the reaction NbO(NH₂)₃(g) + e⁻ → NbO(NH₂)₂⁺(g) + NH₂⁻(g) + e⁻ was studied in B2GP-PLYP-D3(BJ)//ωB97X-D3(BJ) (remark: not checked against measurements; a structure keeps a stray imaginary mode), where its thermochemical threshold energy at 0 K equals 10.30 eV.
Within LAK on r2SCAN geometries, a Ga atom (bonded to 4 O; 3.91 Å from the defect) at an O vacancy (charge +2; the missing O was bonded to 1 In, 1 Ga and 1 Zn; nearest metals Ga at 1.9 Å, In at 2.1 Å, Zn at 2.3 Å, Zn at 3.2 Å and Zn at 3.3 Å) in amorphous oxide with a metal composition of In:Ga:Zn = 1:1:4 (remark: such values missed their lab check; a learned potential made the glass; includes a lasting rearrangement of the glass) is found to have a quadrupole coupling C_Q of ⁷¹Ga of -9.7 MHz.
Within RPBE on rescaled PBEsol geometries, cleavage fracture on a (0001) plane decorated with Cu_Co substitutional defects in Co (space group P6₃/mmc, hexagonal) (copper sheet concentration 4.78/nm², equivalent to 1 in every 4 primitive planar cells, neutral supercell, split at an interlayer distance of 1.98 Å) (remark: not checked against measurements) is found to have a relaxed work of separation (both faces together) of 3.51 J/m².
vacancy-compensated P42/nmc ZrO₂ with 12.5 cation% Y and 3.12% of the O sites empty (dopants filling adjacent cation layers in sequence, layer normal along c of the polar phase) (Zr₂₈Y₄O₆₂ periodic cell, no epitaxial constraint, relaxed lattice) was studied in DFT-HSE06 (remark: the tetragonal cell is distorted, and is tetragonal only on average; the cell is held, and may deform if free), where its mean optical permittivity equals 4.57.
the gas-phase reaction Y(iPr-amd)3 + H2O → Y(OH)(iPr-amd)2 + HiPr-amd (iPr-amd: N,N'-diisopropylacetamidinato) was studied in r2SCAN-D4//PBE0-D3(BJ) (remark: not checked against measurements; the saddle lies below the separated products; the reactants first form a complex; the barrier from the reactants' complex may be much higher), where its activation enthalpy at 298 K (one step, from separated reactants) equals -59.8 kJ/mol.
Within RPBE, a native Ir interstitial in intermetallic IrAl (space group Pm-3m, cubic) (remark: the same calculation in r2SCAN missed its lab check on diffusion in compounds) is found to have a migration barrier of 0.42 eV.
Within DFT-PBEsol, polar orthorhombic (Pca21) HfO₂ with Ca on 6.25% of the cation sites and Mo on 6.25% of the cation sites (mechanically free, single Hf₂₈Ca₂Mo₂O₆₄ SQS, monodomain, long axis as 1, polarization as 3, sign of P taken from the fluorite reference) (remark: not checked against measurements) is found to have an elastic constant C11 of 334 GPa, an elastic constant C22 of 364 GPa, an elastic constant C33 of 360 GPa, an elastic constant C23 of 120 GPa, an elastic constant C13 of 102 GPa and an elastic constant C12 of 128 GPa.
Within one-shot HSE06 on r2SCAN+rVV10 orbitals and geometries, an unsupported 5-cation-layer Hf₀.₅Zr₀.₅O₂ (101) slab cleaved from the tetragonal P42/nmc phase (Miller indices referred to a 3.6 × 3.6 × 5.2 Å cell, alternating Hf and Zr planes, 3 HCl adsorbed per 45 Å² cell on each surface) (remark: not checked against measurements; it may have no barrier to the lower form; sensitive to the arrangement of H; only metastable; the k-mesh can miss a band edge) is found to have an ionisation energy (face with the higher vacuum level) of 8.65 eV, an ionisation energy (face with the lower vacuum level) of 8.28 eV, an electron affinity (face with the higher vacuum level) of 3.47 eV, an electron affinity (face with the lower vacuum level) of 3.10 eV and a calculated band gap (counting any surface states) of 5.18 eV.
Rh on Ge's site in diamond-cubic Ge (space group Fd-3m) (net spin 1 μB at charge 0 and 0 μB at charge -1) was studied in DFT-HSE06 (remark: from an extrapolated curve; such barriers missed their lab check, and real ones can be far lower), where its classical capture barrier from the configuration-coordinate curves (hole capture at charge -1) equals 0.12 eV.
Within DFT-r2SCAN, an O atom (bonded to 2 Ga and 1 Zn; 3.84 Å from the defect) at interstitial H (charge -1; as H on metal; nearest metals Zn at 1.6 Å, Ga at 1.8 Å, Ga at 2.7 Å, Ga at 3.4 Å and Ga at 3.4 Å) in amorphous In-Ga-Zn oxide (In:Ga:Zn = 1:4:1) (remark: not checked against measurements; a learned potential made the glass; usually not the lowest form at this charge; without the cell's charged background, about 0.2 eV higher per unit of positive charge; with the core hole its sign may differ) is found to have an initial-state O 1s binding-energy shift (relative to its element's mean in the defect-free film) of -0.13 eV and an initial-state O 1s binding-energy shift (relative to the same atom without the defect) of 0.00 eV.
Within RPBE + transition-state theory with r2SCAN vibrations, a native Al interstitial in intermetallic Zr₄Al₃ (space group P6/mmm, hexagonal) (remark: the same calculation in r2SCAN missed its lab check on diffusion in compounds; a lower path may exist) is found to have a log10 of the defect's own diffusion coefficient in cm²/s at 300 °C (along c) of -10.3.
Within B3LYP-D4/C-PCM with no outer waters, Ir(OH)₃(H₂O)₃⁺ (aq) (octahedral, spin multiplicity 2) is found to have a shortest bond length from Ir to hydroxide of 1.926 Å, a longest bond length from Ir to hydroxide of 1.965 Å, a shortest bond length from Ir to water of 2.059 Å and a longest bond length from Ir to water of 2.141 Å.
the aqueous cleavage of the Ge-O bond of Ge(OH)3-OSi(OH)3 (a cluster model of SiGe's oxide) by HF (3 further explicit waters, etchant at 1 mol/L, associative path) was studied in ωB97M-V/SMD//B3LYP-D4 (remark: this method missed its lab check), where its Gibbs energy of the reactant complex relative to the separated reactants (25 °C) equals 13.8 kJ/mol, its Gibbs energy of the first transition state relative to the separated reactants (Ge-F forms, 25 °C) equals 30.1 kJ/mol, its Gibbs energy of the first intermediate relative to the separated reactants (adduct, 25 °C) equals 11.9 kJ/mol, its Gibbs energy of the second transition state relative to the separated reactants (H transfer, 25 °C) equals 15.4 kJ/mol, its Gibbs energy of the second intermediate relative to the separated reactants (adduct, 25 °C) equals 13.9 kJ/mol and its Gibbs energy of the third transition state relative to the separated reactants (Ge-O breaks, 25 °C) equals 20.9 kJ/mol.
Within r2SCAN+rVV10, SF6 adsorbed on bare anatase TiO2(101) (coverage 0.86 per nm², intact) is found to have a deformation energy of the surface of 0.01 eV, a deformation energy of the adsorbate of 0.02 eV, an interaction energy of the deformed adsorbate and surface of -0.39 eV and a nonlocal dispersion term of the adsorption energy of -0.23 eV.
Within transition-state theory on r2SCAN+rVV10, the reaction MoO2Br* + H2 → MoHOBr(OH)* on N-MoO₂Br* on amorphous Si₃N₄ (4.3 NH₂ nm⁻², 4.3 NH nm⁻²) formed from MoO₂Br₂ and N-H* by HBr elimination (surface cell area 1.16 nm², p = 10 Pa) (remark: not checked against measurements; a lower path may exist; its edge-sharing tetrahedra may be unusually reactive; one patch of a glass that a learned potential made; the precursor's own reaction is doubtful; the slab has a lower form; with estimated vibrations) is found to have a log10 of the prefactor of the reaction from the adsorbed state in s⁻¹ (250 °C) of 9.9 and a log10 of the rate constant of the reaction from the adsorbed state in s⁻¹ (250 °C) of -9.0.
ZrCl4 adsorbed on bare (110) face of tungsten (simulation cell cross-section 1.13 nm²) was studied in RPBE//r2SCAN+rVV10 (remark: not checked against measurements; the adsorbed molecule has a nearly broken bond), where its molecular adsorption energy (negative if bound) equals -1.08 eV.
Within DFT-PBEsol, the band of the Si-Si stretch of SiH3 bonded to Si (mixed with the motion of the slab's own bonds; one mode per cell) at the reacting site after the step SiH4(g) → SiH3* + H* (at the two atoms of one dimer (bare Si and bare Si)) on clean (2 × 1) Si(001) surface (supercell cross-section 2.4 nm²) (remark: the product may have lower forms) is found to have a harmonic wavenumber of 450 cm-1.
Within DFT (LDA), polar orthorhombic (Pca21) Hf₀.₅Zr₀.₅O₂ with La on 6.25% of the cation sites and F on 3.12% of the anion sites (no applied stress, one quasirandom Hf₁₅Zr₁₅La₂O₆₂F₂ supercell, single-domain homogeneous reversal by way of the T phase (P4_2/nmc)) (remark: not checked against measurements) is found to have a switching barrier of 46.0 meV per formula unit, an energy of the reversed state relative to the start, with the dopants left in place of 11.9 meV per formula unit and a spontaneous polarization (half the charge switched along c) of 50.5 μC/cm².
the gas-phase dissociation BMe(NEtMe)⁺ → B(NEtMe)⁺ + CH3 was studied in ωB97M-V//ωB97X-D3(BJ) (remark: not checked against measurements), where its dissociation energy at 0 K equals 5.54 eV.
the H₂S/C54-TiSi₂(001) adsorption system with a bare substrate (molecularly adsorbed at 0.64 per nm²) was studied in RPBE (remark: not checked against measurements; the thin slab distorts; the surface is metastable, as it has a lower form; at best metastable, as a reacted form is lower in r2SCAN+rVV10), where its adsorption energy (negative if bound) equals -0.43 eV.
Within HISS, an O vacancy with added F near the interface of SiO2 on the polar faces of 4H-SiC (0.9 Å into the amorphous SiO₂ from interface 1, the Si face (0001) of 4H-SiC against SiO₂) (remark: one site in one model; the passivant doesn't stay bonded at the defect; not checked against measurements) is found to have a binding energy (positive if bound) relative to a free F atom (Fermi level at the CBM of 4H-SiC) of 4.47 eV.
Within LAK on r2SCAN geometries, an O atom (bonded to 1 In and 2 Ga; 2.69 Å from the defect) at an O vacancy holding two H (charge +2; as one H on metal and a hydroxyl; the missing O was bonded to 3 In; nearest metals In at 1.9 Å, In at 2.1 Å, In at 2.3 Å, In at 3.1 Å and Ga at 3.3 Å) in amorphous oxide with a metal composition of In:Ga:Zn = 2:1:1 (remark: such values missed their lab check; a learned potential made the glass) is found to have a quadrupole coupling C_Q of ¹⁷O of 3.18 MHz.
Within HSE06 on r2SCAN geometries, a Zn atom (bonded to 5 O; 3.71 Å from the defect) at an O vacancy holding two H (charge 0; as two H on metals; the missing O was bonded to 1 In, 1 Ga and 1 Zn; nearest metals Zn at 1.9 Å, Ga at 1.9 Å, In at 2.3 Å, Zn at 3.4 Å and Zn at 3.5 Å) in amorphous In-Ga-Zn oxide (In:Ga:Zn = 5:1:6) (remark: such values missed their lab check; a learned potential made the glass) is found to have a quadrupole coupling C_Q of ⁶⁷Zn of -15.3 MHz.
Within DFT-HSE06, a vacancy of B next to a vacancy of N in BN (space group F-43m) (charge +2, spin 1, about C3v symmetry, nucleus: N with 4 B at 1.56 to 1.58 Å, 2.47 Å from the atom with the most spin, mean of 3 alike) is found to have an isotropic ¹⁴N hyperfine coupling a of 2.78 MHz, an axial ¹⁴N hyperfine coupling b (A∥ = a + 2b) of 1.05 MHz, a quadrupole coupling eQVzz/h of ¹⁴N of 0.15 MHz, a field-gradient asymmetry η of 0.24, a net spin on the atom (in its Voronoi cell) of 0.032 electrons and a net s spin on the atom (in its PAW sphere) of 0.002 electrons.